* V_O–H complex with a single H in a-InGaZnO₄ (quenched at 270 K/ps), Fermi level at the conduction-band minimum, relative to ½O₂ and ½H₂: HSE06 (remark: a learned potential made the glass; not checked against measurements) standard deviation over sites of the formation energy (charge +1) 0.41 eV